Simulation summary

Compound  Space group  System  Theory  Remark  Result
an isolated pair of neutral Cs and Hf atoms  -  lowest electronic state found, head-on collision, by centre-of-mass energy  scalar-relativistic CCSD(T)  not checked against measurements; lacks spin-orbit coupling, which matters here; less sure, as one determinant describes the pair poorly  minimum interatomic separation R_min in a collision at 3 eV 2.258 Å
reaction SiF* → F* + Si* on Mo/Si-terminated tetragonal MoSi2(110)  -  -  rev-vdW-DF2  not checked against measurements  reaction energy with each species adsorbed separately 0.13 eV
isolated neutral Y–Y diatomic system  -  lowest electronic state found, head-on collision, by centre-of-mass energy  scalar-relativistic LDA  not checked against measurements  minimum interatomic separation R_min in a collision at 1 eV 1.980 Å; minimum interatomic separation R_min in a collision at 3 eV 1.881 Å; minimum interatomic separation R_min in a collision at 10 eV 1.691 Å; minimum interatomic separation R_min in a collision at 30 eV 1.454 Å; minimum interatomic separation R_min in a collision at 100 eV 1.168 Å; minimum interatomic separation R_min in a collision at 300 eV 0.905 Å
pristine surface of amorphous InGaZnO4  -  F atom (bonded to Ga of the surface; F-surface Ga 1.86 Å) of reacted NF3 (split into NO (with O from the slab, on O), F (on In and Zn) and 2 × F (on Ga)), coverage 0.86 per nm²  r²SCAN ΔSCF on r²SCAN+rVV10 geometries  its lab check passed, but had no case like this; one small patch, and a learned potential made the glass; other products may be lower  F 1s BE (vs. E_vac of the adsorbate-free surface, one-point calibration to experiment) 690.17 eV
the reaction HCl* → Cl* + H* on Al-terminated θ-CuAl2(001)  -  -  optB88-vdW//rev-vdW-DF2  the same calculation in rev-vdW-DF2 missed its lab check  transition-state energy relative to the adsorbed reactant 0.07 eV; E_TS relative to the gas-phase reactant -0.18 eV
amorphous In-Zn mixed oxide with a molar In-to-Zn ratio of 5:1  -  O atom (bonded to 3 In; 2.65 Å from the defect) at interstitial H (charge +1; as a hydroxyl; nearest metals In at 2.6 Å, In at 2.7 Å, In at 2.9 Å, In at 3.0 Å and In at 3.2 Å)  DFT (r2SCAN)  such values missed their lab check; a learned potential made the glass  nuclear quadrupole coupling constant C_Q of ¹⁷O 5.11 MHz; electric-field-gradient (EFG) asymmetry η 0.37
Ir(211) with adsorbed cyclo-CH(O)CH2CH2CHCHCH2CH2CH  -  -  r²SCAN+rVV10//rev-vdW-DF2  the same calculation in rev-vdW-DF2 missed its lab check  formation energy referenced to gas-phase H2O, CH4 and H2 6.24 eV
reaction TiCpCl* → TiCl* + (Cp)* on Si-terminated C49-TiSi2(021) (axes a < c < b)  -  -  RPBE//rev-vdW-DF2  the surface itself rearranges; the barrier may be far too high, as the path may not begin at the reactant's lowest pose; DFT didn't follow the whole path  transition-state energy relative to the adsorbed reactant 1.04 eV
non-crystalline Al2O3 with 7.2 surface OH groups per square nanometer  -  Mo(CO)6 adsorbed on a full inhibitor layer of 1-octanethiol (bound by OctSH + OH* → C8H17S* + H2O; 4.5 per nm²), 1.11 nm² cell, gas at 10 Pa  transition-state theory on ωB97M-V//r²SCAN+rVV10  not checked against measurements; one patch of a glass that a learned potential made; the slab has a lower form; with estimated vibrations  log₁₀ of the equilibrium fractional surface coverage of the undissociated molecule at 250 °C, reactions excluded -8.3
reaction H2* + Cl* → HCl* + H* on N/Ti-terminated TiN(100)  -  -  optB88-vdW//rev-vdW-DF2  the same calculation in rev-vdW-DF2 missed its lab check; freeing the products takes more than this barrier; a reactant or product has no intact minimum  E_a relative to separately adsorbed reactants 1.81 eV
gas-phase insertion pathway from RhCl(CO)2 + SiF2 to Rh(SiClF2)(CO)2  -  -  transition-state theory with Eckart tunneling on PBE0-D3(BJ)//ωB97X-D3(BJ)  the same calculation in ωB97M-V missed its lab check on rates; in ωB97M-V at 300 °C it's limited by collisions, so only an upper bound; overstated, as the saddle lies below the reactants; may be far slower at low pressure  common logarithm of the high-pressure limiting rate coefficient in cm³ molecule⁻¹ s⁻¹ at 100 °C -9.5; common logarithm of the high-pressure limiting rate coefficient in cm³ molecule⁻¹ s⁻¹ at 200 °C -9.5; common logarithm of the high-pressure limiting rate coefficient in cm³ molecule⁻¹ s⁻¹ at 300 °C -9.4; common logarithm of the high-pressure limiting rate coefficient in cm³ molecule⁻¹ s⁻¹ at 400 °C -9.4
gas-phase reaction Bi(OEt)3 → Bi(OEt)2 + OEt  -  -  a collision-limit estimate on PBE0-D3(BJ)  not checked against measurements  common logarithm of an upper bound on the high-pressure-limit rate constant in s⁻¹ at 200 °C -8.3; common logarithm of an upper bound on the high-pressure-limit rate constant in s⁻¹ at 300 °C -3.4; common logarithm of an upper bound on the high-pressure-limit rate constant in s⁻¹ at 400 °C 0.0
adsorbed Au cluster of size n = 3 on Ag(111)  -  lowest heaped or upright form  r²SCAN+rVV10  -  minimum Au–Au distance within the cluster 2.62 Å; d_min(Ag_surf) 2.69 Å; cluster charge by Bader (QTAIM) partitioning -0.52 e; Σm_Hirshfeld over the cluster atoms (spin only) 0.0 μ_B; adhesion energy of the cluster to the support, without cluster relaxation energy (positive = attractive) 5.01 eV
the reaction CH3C(CH)NH2* → CH3C(C)NH2* + H* on Rh(111)  -  -  r²SCAN+rVV10//rev-vdW-DF2  the same calculation in rev-vdW-DF2 missed its lab check; the slab's lower magnetic state isn't used  transition-state energy relative to the adsorbed reactant 0.39 eV
H at the Σ3 (110) twist grain boundary in bcc Mo  -  one solute atom per 0.84 nm²  DFT-PBEsol  only its sign in r2SCAN was checked against measurements  Rice-Wang ΔW_sep per solute, no solute migration to a better surface site after cleavage (< 0 embrittling) -0.76 eV
the aqueous reaction H2O + Ge(OH)3(OGeF(OH)2) → GeF(OH)3 + Ge(OH)4  -  undissociated molecules at 1 mol/L in pure water, no explicit solvent  PBE0-D3(BJ)/SMD//B3LYP-D4  checked against only a few measurements  G(products) − G(reactants) at 25 °C -8.0 kJ mol⁻¹
Cu(111) (clean surface)  -  full inhibitor layer of ethanol (bound by EtOH → C2H5O* + ½ H2), 1.48 nm² cell, 4.7 molecules per nm²  rev-vdW-DF2//r²SCAN+rVV10  r2SCAN+rVV10 missed its lab check on layers' densities and losses  mean ΔE_rxn per molecule -0.23 eV; reaction energy of putting back the most weakly held molecule -0.11 eV
diamond cubic Si  -  H_i-C_Si complex, net spin 0 μB at charge +1 and 1 μB at charge 0  DFT (r2SCAN)  other motions may carry the capture; one charge would lose its carrier to a band; such barriers missed their lab check, and real ones can be far lower  electron capture barrier from Marcus theory (initial charge state +1) 1.66 eV
tin–mercury neutral-atom pair in isolation  -  lowest electronic state found, relative to the separate atoms  scalar-relativistic LDA  not checked against measurements  energy relative to the separated atoms at R = 0.9 Å 520.7 eV; energy relative to the separated atoms at R = 1 Å 331.5 eV; energy relative to the separated atoms at R = 1.1 Å 215.3 eV; energy relative to the separated atoms at R = 1.2 Å 140.6 eV; energy relative to the separated atoms at R = 1.3 Å 90.92 eV; energy relative to the separated atoms at R = 1.4 Å 58.52 eV
amorphous SiO2 of low density  -  one Ne atom, at one cell's bottleneck, in a ring of 8 Si and 8 O atoms, centred 2.29 Å from the nearest atom of the undisturbed glass, closest contact Ne to O 2.51 Å  r²SCAN+rVV10  not checked against measurements; the glass is a bond-switching model  permeation barrier (highest point on the lowest-barrier path through the glass, relative to the free gas) 0.12 eV; percolation barrier for diffusion through the glass, measured from the deepest site 0.27 eV; zero-point energy correction to the permeation barrier 0.02 eV
Si–O bond cleavage in Si(OSiH3)3-OH (a cluster model of SiO2) by HF together with H3O⁺ in aqueous solution  -  3 further explicit waters, etchant at 1 mol/L, its parts already together, associative path  ωB97M-V/C-PCM//B3LYP-D4  this method missed its lab check; the change with temperature is unreliable  per-bond log10 TST rate (rate in s⁻¹) for 1 M preassociated etchant at T = 80 °C -0.9
tetragonal P4mm PbTiO3(001) ferroelectric capacitor with Pt(001) electrodes under short-circuit boundary conditions  -  21 cation planes thick, ending in PbO, fcc Pt strained to fit the film, abrupt single-domain model  TASK on r²SCAN+rVV10 geometries  not checked against measurements  out-of-plane electric field E_z inside the film (negative if antiparallel to P) -1.1 MV/cm
HfO2  Pca2_1  H_i-V_O complex, charge +1, at a 3-fold site of O, C1 symmetry, atom: the defect's H, with 3 Hf and 2 O as neighbours  DFT (r2SCAN)  the H fills the vacancy  largest eigenvalue of the on-site force-constant matrix (all other atoms held fixed) 6.24 eV/Å²; intermediate principal value of the onsite force-constant tensor Φ_ii (all other atoms clamped) 3.41 eV/Å²; on-site IFC (softest axis, other atoms fixed) 2.33 eV/Å²; ΔZPE (H − D, harmonic approximation) 55 meV
loss of one H atom from adsorbed C2H6 to the Pt(111) surface, leaving C2H5* and H*  -  -  RPBE//rev-vdW-DF2  -  E_TS relative to the gas-phase reactant 1.09 eV
a-InGaZnO (In:Ga:Zn = 4:2:3)  -  O atom (bonded to 1 In and 2 Ga; 3.90 Å from the defect) at interstitial H (charge +1; as a hydroxyl; nearest metals In at 2.6 Å, In at 2.6 Å, In at 2.7 Å, Ga at 2.8 Å and In at 3.0 Å)  DFT (r2SCAN)  such values missed their lab check; a learned potential made the glass  nuclear quadrupole coupling constant C_Q of ¹⁷O 4.79 MHz; electric-field-gradient (EFG) asymmetry η 0.44
gas-phase dissociation HfMe2⁻ → HfMe⁻ + CH3  -  -  ωB97M-V//ωB97X-D3(BJ)  not checked against measurements  0 K dissociation energy 3.37 eV
a 5-layer stack of MoS2 in AbA BcB CbC BcB AbA stacking  -  sites lettered from the bottom, anions in capitals  r²SCAN+rVV10  not checked against measurements  binding energy per pair of adjacent layers 22.24 meV/Å^2; electrostatic potential step Δφ across the slab (vacuum above minus below) 0.0 mV; out-of-plane polarization P_2D (positive upward) 0.000 pC/m
clean Ge(001)-(2×1) under +1.5% biaxial strain  -  reaction BH3(g) → BH2* + H* (dissociative adsorption) at the two atoms of one dimer (bare Ge and bare Ge), 2.64 nm² cell  rev-vdW-DF2//r²SCAN+rVV10  not checked against measurements  ΔE_ads before reaction (negative if bound) -1.20 eV
Zn-site-doped ZnO (P63mc, [La]/([La]+[Zn]) = 6.25%, N_La = 2.6×10²¹ cm⁻³)  -  periodic array of neutral dopants, at the undoped r2SCAN lattice, no spin-orbit coupling  LAK on r²SCAN geometries  not checked against measurements  dopant scattering strength for electrons 1.05 eV from the band edge at scattering vector 0.60 Å⁻¹, as rms matrix element times cell volume 55 eV Å³
CHCHCHC* dissociation to CCHCHC* + H* on the NiAl(110) surface exposing both Al and Ni  -  -  RPBE//rev-vdW-DF2  -  transition-state energy relative to the adsorbed reactant 0.80 eV
rhodium adatom on the mixed aluminum–rhodium termination of CsCl-type RhAl(211)  -  ideal cut  RPBE  the same calculation in r2SCAN missed its lab check on pure metals' adatoms; a lower path may exist; this ideal face wouldn't be stable in equilibrium  migration energy E_m for motion across [01-1] 2.10 eV; total activation energy of diffusion (E_form + E_mig), direction perpendicular to [01-1], stoichiometric crystal at 300 °C 3.06 eV
a-InGaZnO (In:Ga:Zn = 2:1:3)  -  nearest metal to an H on metal at interstitial H (charge -1)  HSE06 ΔSCF on r²SCAN geometries  not checked against measurements; a learned potential made the glass; without the cell's charged background, about 0.2 eV higher per unit of positive charge; some sites aren't minima in HSE06; most sites probably have a lower form  Zn 2p binding energy minus its mean value in the defect-free film (averaged over 4 Zn sites) 0.13 eV; ΔE_B(Zn 2p) relative to the Zn average in the defect-free film (minimum of 4 Zn sites) -0.39 eV; Zn 2p core-level binding energy shift relative to the Zn average in the defect-free film (maximum over 4 sites where the atom is Zn) 0.64 eV